Crystal  System  Method  Remark  N 1s chemical shift relative to N bonded to 2 C in gas-phase C5H5N [eV]
AlN(0001), with three F for every four top Al atoms  N atom (bonded to 2 C, and to Al of the surface) of intact adsorbed pyridine, coverage 1.00 per nm²  HSE06 ΔSCF on r2SCAN+rVV10 geometries  not checked against measurements; the slab has an unscreened polarization field; a bond of the surface opens  1.33